Compound; Symmetry; System; Theory; Remark; Result
HgZn5S3Te3; P3m1; neutral zinc antisite on the tellurium site (Zn_Te) (site 2 of 3), 36-atom supercell, elemental reference states; r²SCAN; -; formation enthalpy 3.55 eV
CoPtNi2Si5(11-20) surface; P3m1; 5.6 Å thin film; r²SCAN; -; vacuum work function 4.78 eV
Nb8Au(101) surface; I4/mmm; 9.5 Å thin film; PBEsol; -; vacuum work function 3.73 eV
ZrTiSnS6; R3; 2D sheet, 2 monolayers; HISS; doubtful: the cells may differ in a second way, such as a distortion that only some of them made, so their differences needn't come from the stated change; ionization potential (IP) 7.56 eV